Task: estimate the ωB97M-V/C-PCM//B3LYP-D4 result for the aqueous cleavage of the Hf-O bond of Hf(OH)3-OY(OH)2(H2O) (a cluster model of doped or mixed HfO2) by HF2⁻ (3 extra explicit H2O, [etchant] = 1 M, incoming ligand coordinates to the metal first) (remark: this method missed its lab check; rough, as its top isn't a saddle; the metal has fewer neighbors than in many solids, so may react far more easily than its film; the metal may hold too few waters; ωB97M-V's barriers on metals are below measured ones; forms with a further bridge, which can be much lower, were left out).
Answer: largest free energy barrier at 25 °C measured from the reactants or any preceding minimum 65.2 kJ mol⁻¹ and log10(k_Eyring/s⁻¹) per bond at 25 °C with 1 mol/L etchant 1.4

Task: estimate the LC-ωPBE-D3(BJ)/SMD//B3LYP-D4 result for the breaking of the Ga-P bond in a cluster model of GaP, Ga(OH)2(H2O)-PH2, on reaction with HF2⁻ in the aqueous phase (3 extra explicit H2O, [etchant] = 1 M, incoming ligand coordinates to the metal first) (remark: this method missed its lab check; the metal has fewer neighbors than in many solids, so may react far more easily than its film; the metal may hold too few waters; ωB97M-V's barriers on metals are below measured ones).
Answer: ΔG‡(25 °C, largest rise from reactants or any earlier minimum, incl. off-path) 60.5 kJ mol⁻¹ and log10(k_Eyring/s⁻¹) per bond at 25 °C with 1 mol/L etchant 2.2

Q: What does r2SCAN-D4/SMD//B3LYP-D4 give for the breaking of the Si-Sn bond in a cluster model of SiGeSn, SiH3-SnH3, on reaction with OH⁻ in the aqueous phase (1 M etchant, 3 more waters treated explicitly, direct channel with no intermediate adduct, distinct from the lowest-lying path found) (remark: this method missed its lab check; a structure keeps a stray imaginary mode)?
A: The largest free energy barrier at 25 °C measured from the reactants or any preceding minimum is 53.2 kJ mol⁻¹.

Task: estimate the PBE0-D3(BJ)/SMD//B3LYP-D4 result for hydrolytic Si–O scission aided by H3PO4(aq) in the Si(CH3)2(OH)-OSi(OH)3 cluster representing a low-k SiCOH dielectric (1 M etchant, 3 more waters treated explicitly, direct channel with no intermediate adduct, distinct from the lowest-lying path found) (remark: this method missed its lab check).
Answer: largest free energy barrier at 25 °C measured from the reactants or any preceding minimum 105.2 kJ mol⁻¹